Pd3Si [Pm-3m, No. 221] | PBEsol+DMFT | maximum dynamically screened moment of a d shell in the paramagnetic state 0.017 μ_B | largest instantaneous d-shell magnetic moment 0.723 μ_B | quasiparticle mass renormalization 1.056
molybdenum trisulphide [Imma, No. 74] | PBEsol+DMFT | maximum dynamically screened moment of a d shell in the paramagnetic state 0.350 μ_B | largest instantaneous d-shell magnetic moment 1.807 μ_B | quasiparticle mass renormalization 1.249
Fe3Ga [Immm], -1% uniaxial strain along [010] | PBEsol+DMFT | maximum dynamically screened moment of a d shell in the paramagnetic state 1.753 μ_B | largest instantaneous d-shell magnetic moment 2.328 μ_B
Ti4ZrN4 [I4/m, No. 87], -4.5% biaxial strain in the (001) plane | PBEsol+DMFT | maximum dynamically screened moment of a d shell in the paramagnetic state 0.105 μ_B | largest instantaneous d-shell magnetic moment 1.465 μ_B | quasiparticle mass renormalization 1.140
BaNi2Ge2O7 [I4/mmm, No. 139] | PBEsol+DMFT (remark: not the ground state) | maximum dynamically screened moment of a d shell in the paramagnetic state 1.869 μ_B | largest instantaneous d-shell magnetic moment 1.904 μ_B
CuPdNi2 [P2/m, No. 10] | PBEsol+DMFT | maximum dynamically screened moment of a d shell in the paramagnetic state 0.578 μ_B | largest instantaneous d-shell magnetic moment 1.037 μ_B | quasiparticle mass renormalization 3.004
Ba2CuNiO4 [C2/m], -3% biaxial strain in the (001) plane | PBEsol+DMFT | maximum dynamically screened moment of a d shell in the paramagnetic state 0.803 μ_B | largest instantaneous d-shell magnetic moment 0.931 μ_B
NiPtCl6 [R-3] | PBEsol+DMFT | maximum dynamically screened moment of a d shell in the paramagnetic state 1.839 μ_B | largest instantaneous d-shell magnetic moment 1.891 μ_B
MnNi3Ga2 [P-3m1], -0.75% biaxial strain in the (0001) plane | PBEsol+DMFT | maximum dynamically screened moment of a d shell in the paramagnetic state 3.475 μ_B | largest instantaneous d-shell magnetic moment 3.640 μ_B
PdSnS2 [R-3m, No. 166], on the lattice of PdSnSe2 | PBEsol+DMFT | maximum dynamically screened moment of a d shell in the paramagnetic state 0.208 μ_B | largest instantaneous d-shell magnetic moment 0.919 μ_B | quasiparticle mass renormalization 1.244
Nb3Rh [Pm-3n, No. 223] | PBEsol+DMFT | maximum dynamically screened moment of a d shell in the paramagnetic state 0.113 μ_B | largest instantaneous d-shell magnetic moment 1.732 μ_B | quasiparticle mass renormalization 1.125
infinite-layer CaCuO2, +3% biaxial strain in the (100) plane, other dimensions held | PBEsol+DMFT | maximum dynamically screened moment of a d shell in the paramagnetic state 0.269 μ_B | largest instantaneous d-shell magnetic moment 0.800 μ_B | quasiparticle mass renormalization 2.261
quaternary Heusler CrFeCoGa [F-43m, No. 216] | PBEsol+DMFT | maximum dynamically screened moment of a d shell in the paramagnetic state 1.801 μ_B | largest instantaneous d-shell magnetic moment 2.593 μ_B | quasiparticle mass renormalization 2.829
α-vanadia, +2.25% shear strain between [010] and [100] | PBEsol+DMFT | maximum dynamically screened moment of a d shell in the paramagnetic state 0.039 μ_B | largest instantaneous d-shell magnetic moment 1.461 μ_B
CoCr2SnO6 [R3, No. 146] | PBEsol+DMFT | maximum dynamically screened moment of a d shell in the paramagnetic state 2.928 μ_B | largest instantaneous d-shell magnetic moment 3.060 μ_B
manganese disulphide [R-3m, No. 166] | PBEsol+DMFT | maximum dynamically screened moment of a d shell in the paramagnetic state 2.917 μ_B | largest instantaneous d-shell magnetic moment 3.186 μ_B
Ta2W3Nb2 [R-3m, No. 166] | PBEsol+DMFT | maximum dynamically screened moment of a d shell in the paramagnetic state 0.091 μ_B | largest instantaneous d-shell magnetic moment 1.714 μ_B | quasiparticle mass renormalization 1.029
Mn2FeSn [F-43m] | PBEsol+DMFT | maximum dynamically screened moment of a d shell in the paramagnetic state 3.469 μ_B | largest instantaneous d-shell magnetic moment 3.640 μ_B
La2Ni2I [P-6m2, No. 187] | PBEsol+DMFT | maximum dynamically screened moment of a d shell in the paramagnetic state 0.118 μ_B | largest instantaneous d-shell magnetic moment 1.020 μ_B | quasiparticle mass renormalization 1.234
Ba2NiZn [R3m, No. 160] | PBEsol+DMFT | maximum dynamically screened moment of a d shell in the paramagnetic state 0.040 μ_B | largest instantaneous d-shell magnetic moment 0.853 μ_B | quasiparticle mass renormalization 1.070
Y2MnV3Al4C2 [Fmmm, No. 69] | PBEsol+DMFT (remark: not the ground state) | maximum dynamically screened moment of a d shell in the paramagnetic state 1.844 μ_B | largest instantaneous d-shell magnetic moment 2.520 μ_B
Cd2MnSe3 [P6_3mc, No. 186] | PBEsol+DMFT (remark: not the ground state) | maximum dynamically screened moment of a d shell in the paramagnetic state 4.844 μ_B | largest instantaneous d-shell magnetic moment 4.860 μ_B
La2PtNiB2N2 [P-4m2] | PBEsol+DMFT | maximum dynamically screened moment of a d shell in the paramagnetic state 0.046 μ_B | largest instantaneous d-shell magnetic moment 1.044 μ_B | quasiparticle mass renormalization 1.079
CrGa2S4 [P-3m1, No. 164], -0.75% biaxial strain in the (0001) plane | PBEsol+DMFT | maximum dynamically screened moment of a d shell in the paramagnetic state 3.869 μ_B | largest instantaneous d-shell magnetic moment 3.996 μ_B
Ca2MnO3 [Immm, No. 71] | PBEsol+DMFT | maximum dynamically screened moment of a d shell in the paramagnetic state 4.863 μ_B | largest instantaneous d-shell magnetic moment 4.877 μ_B
Hf3NbCN3 [P4/mmm, No. 123] | PBEsol+DMFT | maximum dynamically screened moment of a d shell in the paramagnetic state 0.069 μ_B | largest instantaneous d-shell magnetic moment 1.640 μ_B | quasiparticle mass renormalization 1.030
zircon-type LuVO4 [I41/amd], -1.2% uniaxial strain along [001] | PBEsol+DMFT | maximum dynamically screened moment of a d shell in the paramagnetic state 0.022 μ_B | largest instantaneous d-shell magnetic moment 1.478 μ_B
Fe3Co4Ge [P4/mmm, No. 123], at 8 GPa | PBEsol+DMFT | maximum dynamically screened moment of a d shell in the paramagnetic state 2.488 μ_B | largest instantaneous d-shell magnetic moment 2.722 μ_B
MgCuZn2Se4 [I-42m, No. 121] | PBEsol+DMFT | maximum dynamically screened moment of a d shell in the paramagnetic state 0.046 μ_B | largest instantaneous d-shell magnetic moment 0.412 μ_B | quasiparticle mass renormalization 1.017
TiAl2 [P6_222, No. 180] | PBEsol+DMFT | maximum dynamically screened moment of a d shell in the paramagnetic state 0.372 μ_B | largest instantaneous d-shell magnetic moment 1.713 μ_B | quasiparticle mass renormalization 1.230
CoAl2 [P4/mmm, No. 123] | PBEsol+DMFT | maximum dynamically screened moment of a d shell in the paramagnetic state 0.098 μ_B | largest instantaneous d-shell magnetic moment 1.319 μ_B | quasiparticle mass renormalization 1.207
CoFePt2 [I-4m2, No. 119] | PBEsol+DMFT (remark: not the ground state) | maximum dynamically screened moment of a d shell in the paramagnetic state 2.683 μ_B | largest instantaneous d-shell magnetic moment 2.884 μ_B